According to DFT-r2SCAN, CaYO$_4$ (Cm) has a cell length a of 6.659 Å, a lattice constant b of 3.779 Å, a c-axis length of 6.467 Å and a ∠(a, c) of the conventional cell of 96.82 deg.

According to DFT-r2SCAN, a Pb-for-Si substitution (PbSi) in CaAl$_2$Si$_2$ (P6$_3$/mmc) (substitution level 1/12) has a cell length a of 4.173 Å, a c-axis length of 14.34 Å, a mean distance between the dopant and its 4 nearest neighbours of 2.760 Å and a relative variation of the volume per atom of 2.240 %.

At the DFT-r2SCAN level, Ga$_4$Al$_2$N$_5$P (Cm) shows a cell length a of 12.13 Å, a lattice constant b of 3.269 Å and a c-axis length of 7.766 Å.

According to DFT-r2SCAN, Ca$_2$RhN$_2$ (I4/mmm) has a cell length a of 3.582 Å and a c-axis length of 12.31 Å.

At the DFT-r2SCAN level, Re substituting for Ti in anti-CdI2-type Ti2O (P-3m1) (1 in 18) shows a cell length a of 2.936 Å, a c-axis length of 4.928 Å, a mean distance between the dopant and its 3 nearest neighbours of 2.396 Å and a relative variation of the volume per atom of 1.316 %.

According to DFT-r2SCAN, Sb substituting for Pb in RbPbAs (P63mc) (1 in 8) has a cell length a of 4.350 Å, a c-axis length of 13.09 Å, a mean distance between the dopant and its 3 nearest neighbours of 2.725 Å and a relative variation of the volume per atom of 0.341 %.

According to DFT-r2SCAN, K substituting for Ta in TaSi2 (P3212) (1 in 9) has a cell length a of 4.815 Å, a c-axis length of 6.710 Å, a mean distance between the dopant and its 10 nearest neighbours of 2.833 Å and a relative variation of the volume per atom of 3.986 %.

According to DFT-r2SCAN, Sr2InAu3Sn4 (P-4m2) (remark: doubtful: the k-mesh, or the interpolation on it, may be too coarse) has a cell length a of 4.617 Å and a c-axis length of 12.09 Å.

According to DFT-r2SCAN, a Ga-for-Fe substitution (GaFe) in beta-FeSO$_4$ (substitution level 1/8) has a cell length a of 8.691 Å, a lattice constant b of 6.766 Å, a c-axis length of 4.791 Å, a mean distance between the dopant and its 6 nearest neighbours of 2.005 Å and a relative variation of the volume per atom of -0.610 %.

According to DFT-r2SCAN, Ga2AlNAs2 (Cm) has a cell length a of 12.36 Å, a lattice constant b of 3.741 Å and a c-axis length of 5.197 Å.

According to DFT-r2SCAN, Ga$_4$AlP$_3$As$_2$ (Cm) has a cell length a of 12.99 Å, a lattice constant b of 3.918 Å and a c-axis length of 9.594 Å.

At the DFT-r2SCAN level, ilmenite CdSnO$_3$ shows a cell length a of 5.476 Å and a c-axis length of 15.02 Å. When it is measured, a = 5.453, c = 14.96 Å (ilmenite, 298 K).

According to DFT-HSE06, an Y-for-La substitution (YLa) in orthorhombic perovskite LaGaO$_3$ (x_Y = 12.5%) has a cell length a of 5.514 Å, a lattice constant b of 7.760 Å, a c-axis length of 5.477 Å, a mean distance between the dopant and its 8 nearest neighbours of 2.474 Å and a relative variation of the volume per atom of -0.657 %.

According to DFT-r2SCAN, Mn5Si3-type Y$_5$Si$_3$ has a cell length a of 8.455 Å and a c-axis length of 6.400 Å. In the lab, Y5Si3 (P63/mcm) shows a = 8.429, c = 6.352 Å (Mn5Si3 type).

At the DFT-r2SCAN level, NiTa$_2$O$_6$ (P4$_2$/mnm) shows a cell length a of 4.728 Å and a c-axis length of 9.084 Å. As measured, it has a = 4.7, c = 9.1 Å (trirutile).

According to DFT-r2SCAN, 3R beta-CuCNS (R3m) has a cell length a of 3.787 Å and a c-axis length of 16.38 Å. Experiment gives CuCNS (R3m) a = 3.856, c = 16.453 Å (β, 3R, single crystal, X-ray diffraction).

According to r2SCAN+D3(BJ), Sr$_2$SeI$_2$ (C2/m) has a cell length a of 7.904 Å, a lattice constant b of 4.564 Å, a c-axis length of 10.77 Å, a density of 4.342 g/cm^3, a mean nearest-neighbour (NN) spacing of 3.201 Å and a mean Se–neighbor distance (6 nearest neighbors) of 3.169 Å.

According to r2SCAN+D3(BJ), Pt$_5$Se$_7$Te$_3$ (P3m1) has a cell length a of 3.841 Å and a c-axis length of 25.43 Å.

According to DFT-PBEsol, Zr substituting for La in LaAu3As2 (P-1) (1 in 4) has a cell length a of 4.328 Å, a lattice constant b of 7.618 Å, a c-axis length of 8.352 Å, a mean distance between the dopant and its 12 nearest neighbours of 3.092 Å and a relative variation of the volume per atom of -2.122 %.

At the DFT-r2SCAN level, a Mn-for-Co substitution ($\mathrm{Mn_{Co}}$) in CoV (Pm$\bar{3}$m) (substitution level 1/16) (remark: doubtful) shows a cell length a of 2.886 Å, a mean distance between the dopant and its 8 nearest neighbours of 2.486 Å and a relative variation of the volume per atom of -0.264 %.

According to DFT-HSE06, a Pb-for-Si substitution (PbSi) in orthorhombic MgSiO$_3$ perovskite (x_Pb = 25%) has a cell length a of 5.042 Å, a lattice constant b of 7.520 Å, a c-axis length of 4.867 Å, a mean distance between the dopant and its 6 nearest neighbours of 2.138 Å and a relative variation of the volume per atom of 13.90 %.

According to r2SCAN+D3(BJ), a Sb-for-S substitution (SbS) (site 1 of 3) in In$_5$Ga$_3$Se$_5$S$_3$ (P3m1) (substitution level 1/9) has a cell length a of 3.886 Å, a c-axis length of 32.79 Å, a mean distance between the dopant and its 3 nearest neighbours of 2.630 Å and a relative variation of the volume per atom of 1.198 %.

According to DFT-r2SCAN, PdAuIn$_2$ (Fm$\bar{3}$m) has a cell length a of 6.682 Å, a density of 11.87 g/cm^3, a mean nearest-neighbour (NN) spacing of 2.893 Å and a shortest interatomic distance of 2.893 Å.

At the DFT-r2SCAN level, Na substituting for Ge in stannite Cu2CdGeSe4 (I-42m) (1 in 4) shows a cell length a of 5.766 Å, a c-axis length of 11.31 Å, a mean distance between the dopant and its 4 nearest neighbours of 2.683 Å and a relative variation of the volume per atom of 1.752 %.